Simulation summary

HfO2 (monoclinic, (001) orientation) on SiO2 (amorphous), added Y atom (bonded to 6 O at 2.06 to 2.87 Å; 0.9 Å into the monoclinic HfO2 from the interface) at Y on Hf's site (charge -1; 0.9 Å into the monoclinic HfO2 from the interface) in a stack / HSE06 (remark: one small model of the interface) / IAO partial charge on Y in the ground state 1.32 e